Calculated properties

orthorhombic Mg2ZnSe2S in Cmc21, no. 36 was studied in r2SCAN (remark: signs depend on the cell's orientation), where its lattice-mediated part of the Pockels coefficient r42 equals 0.15 pm/V, its lattice-mediated part of the Pockels coefficient r23 equals 0.17 pm/V, its lattice-mediated part of the Pockels coefficient r13 equals 0.18 pm/V, its lattice-mediated part of the Pockels coefficient r51 equals 0.19 pm/V and its lattice-mediated part of the Pockels coefficient r33 equals -0.83 pm/V.